crystal & system & functional & remark & result \\
\hline
atomic iodine adsorbed on CoSi(100) exposing both Co and Si atoms & - & rev-vdW-DF2 & - & minimum adsorbate–surface I–Co distance 2.57 angstrom; minimum adsorbate–surface I–Si distance 2.76 angstrom \\
wurtzite gallium(III) nitride & bismuth replacing gallium, chemical potentials referenced to the elemental phases & rev-vdW-DF2 with HSE06 band edges & not checked against measurements & formation energy for E$_{F}$ in the middle of the band gap 4.53 eV; preferred defect charge q with the electron chemical potential at mid-gap 1 e \\
initially pristine wurtzite ZnO(10-10) with HBr adsorbed at 0.7 nm⁻² & surface area of 1.34 nm² per cell & r2SCAN+rVV10 & from a provisional projection & bond-averaged Br-Zn ICOHP for added Br atoms with Zn coordination number 2 -1.58 eV; average Br–Zn ICOBI of added Br atoms coordinated to 2 Zn 0.28 \\
amorphous In-Ga-Zn-O (In:Ga:Zn = 5:1:3) & In atom (bonded to 5 O; 3.36 Å from the defect) at an O vacancy holding two H (charge 0; as two H on metals; the missing O was bonded to 3 In and 1 Zn; nearest metals In at 1.9 Å, In at 2.5 Å, In at 2.5 Å, Zn at 2.6 Å and In at 3.6 Å) & r²SCAN & such values missed their lab check, which had only other elements; a learned potential made the glass & QCC C_Q for In-115 368 MHz; EFG asymmetry parameter η 0.67 \\